{"compound": "GaBNP", "system": "neutral Ga vacancy defect in a sheet, 32-atom supercell", "method": "DFT-PBEsol", "remark": "doubtful", "net spin moment of the cell [μB]": 0.105, "largest spin moment on one atom [μB]": 0.019}
{"compound": "BiAu2Pd2", "space_group": "#127", "system": "Ni replacing Au, sublattice concentration 1/12", "method": "HSEsol", "remark": "doubtful", "net spin moment of the cell [μB]": 0.992, "largest spin moment on one atom [μB]": 0.990}
{"compound": "C15 Co2Nb", "system": "Li replacing Nb, sublattice concentration 1/8", "method": "DFT (LDA)", "remark": "doubtful", "net spin moment of the cell [μB]": 0.005, "largest spin moment on one atom [μB]": 0.001}
{"compound": "chalcopyrite copper gallium sulfide", "system": "Ta replacing Ga, sublattice concentration 1/8", "method": "PBEsol+SOC", "remark": "doubtful: the moment doesn't fit the electron count, so bands are partly filled on this k-mesh", "net spin moment of the cell [μB]": 1.89, "largest spin moment on one atom [μB]": 1.024, "largest orbital moment on one atom, in size [μB]": 0.171}
{"compound": "AlCo8WNb2", "space_group": "#160", "system": "Re replacing W, sublattice concentration 1/4", "method": "DFT-PBEsol", "remark": "doubtful", "net spin moment of the cell [μB]": 6.496}
{"compound": "SrH2O2", "space_group": "#62", "system": "Sc replacing Sr, sublattice concentration 1/8", "method": "rMS-RPBEl", "net spin moment of the cell [μB]": 0.999, "largest spin moment on one atom [μB]": 0.038}
{"compound": "CoLi6O4", "space_group": "#137", "system": "N replacing O, sublattice concentration 1/16", "method": "DFT-r2SCAN", "net spin moment of the cell [μB]": 13, "largest spin moment on one atom [μB]": 2.655}
{"compound": "Zn3HgS3Se", "space_group": "#156", "system": "Ag replacing Hg (next to 4 S), 25% Ag-doped", "method": "DFT-r2SCAN", "remark": "doubtful", "net spin moment of the cell [μB]": 0.491, "largest spin moment on one atom [μB]": 0.201}
{"compound": "rhombohedral double perovskite TaBiBa2O6", "system": "Be replacing Bi, sublattice concentration 1/4", "method": "DFT-PBEsol", "remark": "doubtful", "net spin moment of the cell [μB]": 0.392, "largest spin moment on one atom [μB]": 0.020}
{"compound": "NbAgCs2Se4", "space_group": "#15", "system": "I replacing Se, sublattice concentration 1/16", "method": "SCAN+rVV10", "net spin moment of the cell [μB]": 0.999, "largest spin moment on one atom [μB]": 0.718}
{"compound": "rutile germanium dioxide", "system": "Rh replacing Ge, sublattice concentration 1/8", "method": "DFT-PBEsol", "net spin moment of the cell [μB]": 1}
{"compound": "ordered W0.4Mo0.6Se2", "system": "P replacing Se (site 2 of 5) in a sheet, sublattice concentration 1/20", "method": "DFT-r2SCAN", "net spin moment of the cell [μB]": 1}